Calculated properties

Task: estimate the r²SCAN result for Ta₅VW₆ (Immm, orthorhombic).
Answer: atomic volume 16.4 Å^3/atom

Q: What does r²SCAN+rVV10 give for SrAgTeI (R-3m)?
A: The occupation n_5p per I atom is 5.7 and the band center ε_5p − E_VBM of occupied I states is -2.36 eV.

Task: estimate the r²SCAN result for ZrFe₄Zn (F4̄3m, cubic).
Answer: atomic volume 13.8 Å^3/atom

Q: What does r²SCAN give for Ba₄Sr₂Au (C2/m, monoclinic)?
A: The occupation n_5p per Ba atom is 6.0, the occupied Ba 5p band center relative to the Fermi level is -14.66 eV, the occupation n_5d per Au atom is 9.8 and the occupied Au 5d band center relative to the Fermi level is -4.96 eV.

Q: What does r²SCAN give for Na₃Ho₃SnS₈ (R3̄m, rhombohedral)?
A: The minimum Sn–S interatomic distance is 2.60 Å, the minimum Ho–S interatomic distance is 2.71 Å and the minimum Na–S interatomic distance is 2.89 Å.

Q: What does r²SCAN give for Ca₂CoPtN (P4/mmm, tetragonal)?
A: The net magnetization is 0.00 μ_B/atom.

Task: estimate the r²SCAN result for Nb₄CoP (P4/mcc, tetragonal).
Answer: modulus of the cobalt nuclear quadrupole coupling e²Qq/h 14.1 MHz, highest zero-field quadrupole resonance frequency of the Co nuclei 3.02 MHz, principal EFG component V_zz at the P site 7.78 ×10²¹ V/m² and asymmetry parameter of the electric field gradient at P 0.00

Task: estimate the r²SCAN result for Sc₃Pd₂Cu (P3̄m1, trigonal).
Answer: average partial charge on scandium by Bader partitioning 1.57 e, average partial charge on palladium by Bader partitioning -1.74 e and average partial charge on copper by Bader partitioning -1.22 e

Q: What does r²SCAN+rVV10 give for HgI₃ (C2, monoclinic)?
A: The shear modulus of elasticity is 5.4 GPa, the Young's modulus is 14.0 GPa, the Poisson coefficient is 0.29, the density is 5.97 g/cm3, the incompressibility K is 10.4 GPa and the universal anisotropy is 3.3.

Task: estimate the r²SCAN result for Hf₂ZnGa (Amm2, orthorhombic).
Answer: heat of formation -0.40 eV per atom

Task: estimate the r²SCAN+rVV10 shifted to the HSE06 gap result for C₆H₁₄Cl₂MnN₂O₄ (P2₁, monoclinic).
Answer: absorption threshold for vertical transitions at α = 1 μm⁻¹ 5.19 eV, theoretical offset of the absorption onset above the band gap 0.08 eV, absorption threshold for vertical transitions at α = 10 μm⁻¹ 7.30 eV, 589 nm absorption coefficient due to k-conserving transitions 0.00 per μm and ideal solar cell efficiency for a 0.5 μm thick absorber with direct absorption only 0.0 %

Q: What does r²SCAN+U give for SrVO₃ (P1̄, triclinic)?
A: The hole mass 20° off the (010) normal is 7.1 m_0, the hole mass 6° off the bc-plane normal is 21 m_0 and the effective mass of holes at 16° to the c-axis is 30 m_0.

Q: What does r²SCAN+rVV10 give for Bi(HF)(BF₄)₂F (P2₁/m, monoclinic)?
A: The theoretical direct band gap with SOC is 4.98 eV.

Q: What does r²SCAN give for Ba2Pd6SnB (R-3m)?
A: The average partial charge on barium by Bader partitioning is 1.28 e, the average partial charge on palladium by Bader partitioning is -0.46 e, the average partial charge on tin by Bader partitioning is 0.11 e and the average partial charge on boron by Bader partitioning is 0.10 e.

Q: What does r²SCAN give for KSi (I4₁/acd, tetragonal)?
A: The energy above the convex hull is 15 meV atom⁻¹, the atomisation energy per atom is 2.89 eV per atom and the density is 1.85 g/cm3.

Q: What does r²SCAN give for ordered TaGa₁.₅Al₀.₅ (C2/m, monoclinic)?
A: The occupation n_5d per Ta atom is 4.2, the occupied Ta 5d band center relative to the Fermi level is -2.42 eV, the occupation n_4s per Ga atom is 1.0, the occupied Ga 4s band center relative to the Fermi level is -6.52 eV, the occupation n_4p per Ga atom is 2.1 and the occupied Ga 4p band center relative to the Fermi level is -3.70 eV.

Task: estimate the r²SCAN result for Ti₂Pd₃Au₆ (C2/m, monoclinic).
Answer: principal EFG component V_zz at the Ti site -1.51 ×10²¹ V/m², asymmetry parameter of the electric field gradient at Ti 0.65, modulus of the titanium nuclear quadrupole coupling e²Qq/h 9.05 MHz and highest zero-field quadrupole resonance frequency of the Ti nuclei 1.85 MHz

Task: estimate the r²SCAN result for ThRhSn (P6̄2m, hexagonal).
Answer: lightness (L*) 76, CIELAB a* (+ red, − green) 3, CIELAB yellow-blue coordinate b* 0.00 and CIELAB chroma C* 3

Q: What does r²SCAN+rVV10 give for RbLi₂SbI₆ (R3̄, rhombohedral)?
A: The E(VB) − E(VB−1) is 0.34 eV.

Q: What does r²SCAN+rVV10 give for Na2CeBr6 (R-3)?
A: The theoretical minimum direct band gap is 1.51 eV.

Q: What does r²SCAN give for Th₂Ni₄ZnSi₃ (P4̄m2, tetragonal)?
A: The σ_abs/V for a small spherical nanoparticle in water at λ = 400–700 nm is 16 μm²/μm³ and the σ_abs/V for a small spherical nanoparticle in water at λ = 700–1350 nm is 6.5 μm²/μm³.

Q: What does r²SCAN give for Cs₃BO₃ (Pbam, orthorhombic)?
A: The hole mass parallel to the c-axis is 8.0 m_0 and the hole effective mass along the b axis is 21 m_0.

Task: estimate the r²SCAN result for Nb₅VMo₆ (Immm, orthorhombic).
Answer: theoretical energy band gap 0.00 eV

Q: What does r²SCAN+SOC give for C11H12OS2 (P-1)?
A: The r²SCAN bandgap including SOC is 2.33 eV.

Q: What does r²SCAN give for Y₂PdCu₃ (Pmm2, orthorhombic)?
A: The elastic stiffness C44 is 13.3 GPa, the elastic stiffness C55 is 25.6 GPa and the elastic stiffness C66 is 25.1 GPa.

Q: What does r²SCAN give for La₂Pd₄SbAs₃ (P4̄m2, tetragonal)?
A: The bulk resistivity times mean free path along the axis where the product is largest is 31.3 ×10⁻¹⁶ Ω m².

Task: estimate the r²SCAN result for LaYZn₂Ga₂ (P3̄m1, trigonal).
Answer: real part ε_1 of the complex permittivity for 633 nm light -0.69 and imaginary part of the dielectric constant at a wavelength of 633 nm 15

Q: What does r²SCAN give for Mg2SbSe (R-3m)?
A: The B_0 is 57 GPa.

Q: What does r²SCAN give for PrCd (Pm-3m) (remark: 4f levels left out)?
A: The theoretical energy band gap is 0.00 eV.

Task: estimate the r²SCAN result for Zr6PdPt (I4/mmm).
Answer: mean Zr Bader volume 19.5 Å^3, mean Pd Bader volume 22.5 Å^3 and mean Pt Bader volume 26.1 Å^3

Q: What does r²SCAN+U give for NaNpTaO6 (P-31c)?
A: The atomic volume is 14.3 Å^3/atom.

Q: What does r²SCAN give for NaGeSbO5 (Pna21)?
A: The electron DOS effective mass is 0.39 m_0, the effective density of states for electrons at T = 300 K is 6.2e+18 per cm³, the energy separation between the two lowest conduction bands is 0.92 eV, the hole eff. mass is 11 m_0, the m_dh* is 15 m_0 and the N_V (300 K) is 1.5e+21 per cm³.